Calculated properties

When Ga₂SbP in P-4m2 is calculated with PET-OMAD-S (machine-learned potential), the bulk modulus is 61 GPa.
We ran PET-OMAD-S (machine-learned potential) on chalcopyrite LiGaTe₂ in I-42d (P = 1 GPa) and found that its bulk modulus is 34 GPa.